First-principles data

Within HSE06, an O vacancy with added H and F near the interface of amorphous Al2O3 on bixbyite In2O3(001) (0.0 Å into the bixbyite In2O3 from interface 1) (remark: one site in one model; one charge is only metastable; this method missed its lab check) is found to have a transition level above valence band of bixbyite In2O3 (+2/0) of 3.26 eV.